{"compound": "thermal ALD of CoSi2 on Si-terminated CoSi2(111) from Co(EtCp)2, then SiH3Cl", "system": "doses: 10 Pa for 2 s then 100 Pa for 10 s, with 5 s purges", "method": "a mean-field microkinetic model on optB88-vdW//rev-vdW-DF2 (worse than guessing on published processes)", "remark": "this model missed its lab check; growth from the precursor alone may be false; the model has no sink for the precursor's carbon, so any that stays limits growth; no growth of CoSi2, with solid SiC favoured; that may be false, as this functional puts deposition too far uphill; not yet steady", "net Co growth per cycle (100 °C) [atoms/nm²]": 0.00, "net Si growth per cycle (100 °C) [atoms/nm²]": 0.00}
{"compound": "CoSi growth by thermal ALD from cobalt acetylacetonate, Co(acac)3, followed by SiH4 and finally H2 on a CoSi(100) surface terminated by both Co and Si", "system": "doses: 10 Pa for 2 s then 100 Pa for 10 s then 100 Pa for 10 s, with 5 s purges, acac: acetylacetonate", "method": "a mean-field microkinetic model on optB88-vdW//rev-vdW-DF2 (worse than guessing on published processes)", "remark": "this model missed its lab check; the model has no sink for the precursor's carbon, so any that stays limits growth; self-limited growth, off the film's composition", "net Co growth per cycle (400 °C) [atoms/nm²]": 0.78, "net Si growth per cycle (400 °C) [atoms/nm²]": 1.6}
{"compound": "thermal ALD of Co on Co(0001) from Co(CO)3(NO), then HCHO", "system": "doses: 10 Pa for 2 s then 100 Pa for 10 s, with 5 s purges", "method": "a mean-field microkinetic model on optB88-vdW//rev-vdW-DF2 (worse than guessing on published processes)", "remark": "this model missed its lab check; the model has no sink for the precursor's carbon, so any that stays limits growth; saturation is unsure, as dense layers rebuild the surface; self-limited growth, with solid CoN (which is unstable to its elements at 300 °C, and so stands for an impure film) favoured; may be a numerical spike", "net Co growth per cycle (200 °C) [atoms/nm²]": 1.3}